Calculations on InB₃O₆ (P6₃mc) with r2SCAN meta-GGA yield a calculated band gap of 5.0 eV.
Calculations on interstitial Ga in ZnZr8N4 (I4/m) with r2SCAN meta-GGA (remark: with one Zn atom pushed out of its site, for that concentration alone, with the framework broken) yield a binding energy of one added Ga atom of -0.16 eV.
With r2SCAN meta-GGA, we obtain for the thallium samarium tungsten oxide TlSmW₂O₈ (C2/m) an electronic permittivity by r2SCAN of 4.57.
Calculations on the (112) surface of Ho2Ir2Zn (Immm) with RPA, on RPBE's structures yield an adsorption energy of CO in the RPA of -1.52 eV.